First-principles data

[r2SCAN+rVV10] Cs₂Co₂Te₂Cl (I4/mmm): formation energy per atom = -0.93 eV/atom
[r²SCAN] Rb5BiO5 (P1): formation energy per atom = -1.35 eV/atom